DFT results

[HSE] ordered Ga0.6Al0.4P0.8Sb0.2 (R3m): calculated bandgap = 0.65 eV
[DD-r2SCANH] TiO2 (Fd-3m): calculated bandgap = 6.84 eV [experiment: TiO2 (anatase, I41/amd): band gap = 3.3 eV (approximate value)]
[HSE] ordered In0.2Ga0.8P0.2As0.8 (R3m): calculated bandgap = 0.91 eV
[r2SCAN0] ordered Sn0.5Si0.5PbO4 (Cmmm): calculated bandgap = 2.29 eV
[r²SCAN] SiSeS (I212121): calculated bandgap = 2.95 eV
[HISS+SOC] ZrPd2Au (I4/mmm), at 5 GPa: calculated bandgap = 0.00 eV
[DFT-LDA] BaCd2S3 (Immm): calculated bandgap = 0.70 eV
[HSE] Ga2AlBP4 (P-42m): calculated bandgap = 1.77 eV
[r²SCAN] Na3In3SeS5 (P31m), at 1.5 GPa: calculated bandgap = 2.37 eV
[r2SCANh] strontium metatantalate (P-31m): calculated bandgap = 5.76 eV [experiment: SrTa2O6 (orthorhombic, Pnma): band gap = 4.4 eV]
[GGA-PBEsol] GaAl2N2P (P3m1): calculated bandgap = 0.00 eV
[B3PW91] lanthanum fluorosulfide (P-6m2): calculated bandgap = 2.97 eV [experiment: LaSF (tetragonal, PbFCl type, P4/nmm): optical gap = 3.0 eV (diffuse reflectance)]